Calculated properties

DFT (r2SCAN) gives Ti₅MoSb₂ in P4̄m2 a N(E) within ~0.2 eV of EF of 1.383 states/eV per atom.
RPA@r²SCAN predicts that Ti₃CN₂ in P3̄m1 has a formation energy from the elements of -1.51 eV atom⁻¹.